Computed values

Formula & Case & Functional & Remark & Isotropic HFCC of gold-197 [MHz] & b(¹⁹⁷Au) (A∥ = A_iso + 2b) [MHz] \\
\hline
diamond cubic silicon & complex formed by gold at a substitutional site and carbon in an interstitial position, charge 0, spin 3/2, about Cs symmetry, nucleus: Au with 5 Si at 2.48 to 2.64 Å, part of the defect, 3.57 Å from the atom with the most spin & r2SCAN on HSE06 geometries & transition-metal guests' couplings missed their lab check; a state with opposed spins is lower; the ground state is unsure; the orbital term is left out, and may be large & -14.3 & -5.43 \\
monoclinic hafnium oxide & gold atom occupying a hafnium lattice site, charge 0, spin 1/2, about C1 symmetry, nucleus: Au with 4 O at 1.94 to 2.01 Å, part of the defect, 3.01 Å from the atom with the most spin & PBEsol on HSE06 geometries & transition-metal guests' couplings missed their lab check; this charge is never the stable one & 12.7 & 0.79 \\